DFT results

DFT-r2SCAN run on InP, Ru_In, site fraction 1/16 finished: a = 5.870 angstrom, mean dopant–neighbour distance over the 4 closest atoms = 2.281 angstrom, volume change per atom = -1.880 %